{"compound": "ScZn3GaS6", "space_group": "R3m", "method": "DFT-r2SCAN", "remark": "doubtful: the result may have an error that comes from the set-up or the analysis", "mean distance from the S site to its first shell of neighbours [Å]": 2.445}
{"compound": "Sb2S3", "space_group": "P21/m", "method": "DFT-HSE06", "mean distance from the S site to its first shell of neighbours [Å]": 2.766}
{"compound": "Sr2AgCuS4", "space_group": "C2/m", "method": "DFT-PBEsol", "mean distance from the S site to its first shell of neighbours [Å]": 2.306}
{"compound": "LuNbS4", "space_group": "C2/c", "method": "DFT-r2SCAN", "mean distance from the S site to its first shell of neighbours [Å]": 2.401}
{"compound": "BiInSb2S6", "space_group": "Cm", "method": "r2SCAN+D3(BJ)", "mean distance from the S site to its first shell of neighbours [Å]": 2.773}